Calculated properties

Compound  Space group  Case  Theory  Remark  Result  lab value
monoclinic Ca2BiScO6  No. 14  -  Boltzmann equation in r²SCAN  -  fractional contribution of intermode tunnelling to κ_ph at T = 300 K from the phonon Boltzmann equation in r2SCAN 12.48 %; κ_L,max/κ_L,min at 300 K (r2SCAN, BTE) 1.18; worst-direction phonon thermal conductivity k_ph at 300 K (Boltzmann transport, r2SCAN) 3.89 W/mK; mean phonon Γ/ω at 300 K (r2SCAN BTE) 2.58 %; lattice thermal conductivity (κ_xx + κ_yy + κ_zz)/3 at 300 K (r2SCAN, BTE) 4.13 W/mK  -
tetragonal CsCd4As3  No. 123  -  DFT-HSE06  -  calculated band gap E_g 0.8 eV  -
orthorhombic BiTeBr  No. 59  -  r²SCAN+rVV10  -  mass density 6.45 g/cm^3; energy relative to competing phases 80 meV atom⁻¹; cohesion energy 2.65 eV/atom  BiTeBr (P3m1): density 6.65 g/cm³ (experimental density)
orthorhombic SmFeAl4  No. 51  -  r²SCAN, with independent particles  -  film k at 193 nm 2.41; film refractive index at 193 nm 1.13  -
rhombohedral Zn2Fe3CrO8  No. 166  -  r²SCAN+U  -  mass density 5.33 g/cm^3; energy relative to competing phases 0 meV atom⁻¹  -
Mg2Si5N8  Cc  -  Boltzmann equation in r²SCAN  -  fractional contribution of intermode tunnelling to κ_ph at T = 300 K from the phonon Boltzmann equation in r2SCAN 8.65 %; κ_L,max/κ_L,min at 300 K (r2SCAN, BTE) 1.72; worst-direction phonon thermal conductivity k_ph at 300 K (Boltzmann transport, r2SCAN) 6.82 W/mK; mean phonon Γ/ω at 300 K (r2SCAN BTE) 1.48 %; lattice thermal conductivity (κ_xx + κ_yy + κ_zz)/3 at 300 K (r2SCAN, BTE) 9.07 W/mK; isotropically averaged lattice contribution to the thermal conductivity for a crystallite size of 20 nm at 300 K (DFT, r2SCAN) 3.13 W/mK  -
tetragonal Y5CuTe4  No. 87  -  DFT-r2SCAN  -  bulk modulus 58 GPa  -
rhombohedral Sc2(CN2)3  No. 167  -  DD-RSH-CAM  -  calculated minimum direct energy gap less the fundamental gap with the dielectric-dependent range-separated hybrid DD-RSH-CAM 0.05 eV  -
orthorhombic ScGaO3  No. 62  -  DFT-r2SCAN  -  elastic shear modulus 94 GPa; E 245 GPa  -
hexagonal TaTe2  No. 186  -  r²SCAN, with independent particles  -  film k at 365 nm 1.40; film refractive index at 365 nm 3.98  -
cerussite (PbCO3)  -  -  DFT-HSE06  -  calculated band gap E_g 4.9 eV  band gap 4.4 eV
orthorhombic Ba3Ti3O8  No. 63  -  DFT-r2SCAN  -  mass density 5.64 g/cm^3; energy relative to competing phases 14 meV atom⁻¹; cohesion energy 6.30 eV/atom; N(E_F) 0.23 per eV per atom  -
monoclinic Fe2Ni5  No. 15  (201) surface  DFT-r2SCAN  -  electron work function 5.0 eV  -
orthorhombic Ca2BiF  No. 63  -  DFT-HSE06  -  formation energy from the elements -2.1 eV/atom  -
cubic PtIn6Ga2O8  No. 225  (111) surface  DFT-r2SCAN  -  IP 5.4 eV  -
tetragonal Sc5SbTe4  No. 87  -  DFT-r2SCAN  -  relative spread of the superconducting gap Δ_k across the Fermi surface in r2SCAN 55 %; clean-limit coherence length (r2SCAN) 267 nm; intrinsic London penetration depth calculated with r²SCAN 56 nm; λ_ep⟨(ħω)²⟩ with the r²SCAN functional 134 meV²; r2SCAN logarithmically averaged phonon energy ħω_log 13.1 meV; thermodynamic critical magnetic field at 0 K 17 mT  -
cubic PtInGe  No. 216  (331) surface  DFT-r2SCAN  -  surface energy per unit area 0.9 J m⁻²  -
monoclinic Pd5B2  No. 15  -  anisotropic Eliashberg theory in r²SCAN  -  T_c (anisotropic Eliashberg, r2SCAN) 0.0 K  -
cubic HgBe3Te4  No. 215  -  DFT-r2SCAN  -  lattice thermal conductivity along the a axis at 300 K from the Boltzmann transport equation with r2SCAN 6.60 W/mK; κ_L along b at 300 K (r2SCAN, phonon BTE) 6.60 W/mK; lattice thermal conductivity along [001] at 300 K obtained by solving the BTE with r2SCAN force constants 6.60 W/mK; phonon mean free path at 50% cumulative lattice thermal conductivity at 300 K (BTE, r2SCAN) 52.7 nm; r2SCAN-BTE orientationally averaged lattice thermal conductivity at 300 K in the isotopically pure limit 6.86 W/mK; r2SCAN BTE 4ph share of heat-carrying phonon scattering at T = 300 K 12.5 %  -
olivine-type Lu2ZnS4  -  -  DFT-r2SCAN  -  r2SCAN-BTE phonon thermal conductivity at 300 K, maximised over all directions 5.19 W/mK  -
triclinic Cu3MgV4O14  No. 1  -  Boltzmann equation in the hybrid HSE06  without scattering by spins  κ_L,max/κ_L,min at 300 K (HSE06, BTE) 2.34; smallest principal value of the HSE06 BTE lattice thermal conductivity tensor at 300 K 1.08 W/mK; Tr(κ_ph)/3 at 300 K at the HSE06 level 1.93 W/mK  -
rhombohedral Rb3Ag3As2  No. 166  -  a model fitted to full electron-phonon transport (PBEsol, on bands fitted to HSE06's, with spin-orbit coupling)  -  optimal orientation-averaged p-type S²σ from a model fitted to full e-ph matrix elements 7.2 μW/(cm K²)  -
tetragonal LaZn2PN4  No. 121  -  r²SCAN+rVV10  -  formation energy from the elements -0.9 eV/atom  -
orthorhombic GdCoRu  No. 74  -  Meep, on r²SCAN  -  polarization extinction ratio (PER) of the wire grid at 193 nm 14.7 dB; pass-axis transmittance of the wire grid at 193 nm 28 %  -